Task: estimate the r²SCAN+rVV10 result for the reaction Ge-Se + H2O → Ge-OH + H-Se of one molecule with one Ge-Se bond in GeSe2 (amorphous) (breaking one 2.34 Å bond, chosen for its low saddle-point energy, between an attacked Ge with 4 Se ligands and a leaving Se linking 2 Ge at an angle of 103°) (remark: this method missed its lab check on reaction energies; a learned potential made the glass).
Answer: ΔG_rxn (25 °C, each gas at 1 bar) 0.57 eV, ΔG_rxn (400 °C, each gas at 1 bar) 1.13 eV and ΔG_rxn (900 °C, each gas at 1 bar) 1.82 eV

Task: estimate the r²SCAN+rVV10 result for the reaction Ti-O + H2 → Ti-H + H-O of one molecule with one Ti-O bond in SrTiO3 (amorphous) (for one 1.74 Å bond taken as typical, with O (coordinated to 1 Ti and 3 Sr, at 111°, 127° and 142° to the bond) displaced from the attacked Ti (5-fold coordinated by O)) (remark: this method missed its lab check on reaction energies; a learned potential made the glass; other bonds change too; the search is unsure in glasses with a metal; reducing the cations instead may be far more favourable; the attacked bond doesn't fully break).
Answer: ΔG_rxn (25 °C, each gas at 1 bar) 1.26 eV, ΔG_rxn (400 °C, each gas at 1 bar) 1.76 eV and ΔG_rxn (900 °C, each gas at 1 bar) 2.43 eV

Task: estimate the r²SCAN+rVV10 result for the reaction Si-O + NH3 → Si-NH2 + H-O of one molecule with one Si-O bond in borosilicate glass with four B to 15 Si (modelled as Si30B8O72) (at one 1.63 Å bond picked for a low transition state and for a low product, with the attacked Si bonded to 4 O, and the leaving O to 1 B and 1 Si at an angle of 137° to the bond) (remark: this method missed its lab check on reaction energies; the glass is a bond-switching model).
Answer: ΔG_rxn (25 °C, each gas at 1 bar) 0.21 eV, ΔG_rxn (400 °C, each gas at 1 bar) 0.84 eV and ΔG_rxn (900 °C, each gas at 1 bar) 1.63 eV

Task: estimate the r²SCAN+rVV10 result for the reaction Al-N + CH3OH → Al-OCH3 + H-N of one molecule with one Al-N bond in amorphous AlN (at one 1.89 Å bond picked as typical, with the attacked Al bonded to 4 N, and the leaving N to 4 Al at angles of 100°, 121° and 122° to the bond) (remark: this method missed its lab check on reaction energies; a learned potential made the glass; other bonds change too; the search is unsure in glasses with a metal; the molecule falls apart with no barrier; the attacked bond doesn't fully break).
Answer: ΔG_rxn (25 °C, each gas at 1 bar) 5.87 eV, ΔG_rxn (400 °C, each gas at 1 bar) 6.68 eV and ΔG_rxn (900 °C, each gas at 1 bar) 7.72 eV